Calculated properties

the aqueous cleavage of the Si-Br bond of Si(SiH3)3-Br (a cluster model of silicon after a halogen's etch) by OH⁻, no further explicit waters, etchant at 1 mol/L, direct path with no adduct | ωB97M-V/C-PCM//B3LYP-D4 (remark: this method missed its lab check; the change with temperature is unreliable; rough, as its top isn't a saddle; with so few waters the barrier may be far off) | log10(k_Eyring/s⁻¹) per bond at 80 °C with 1 mol/L etchant 8.9
HfZrO4 (HZO) (P-1), Mn_Zr, chemically ordered alloy | DFT-HSE06 (remark: this charge state isn't settled) | nearest-neighbor Mn-O distance (charge state -1) 1.87 angstrom | manganese displacement from the lattice site in the -1 charge state 0.26 angstrom | nearest-neighbor Mn-O distance (charge state -2) 2.08 angstrom | manganese displacement from the lattice site in the -2 charge state 0.07 angstrom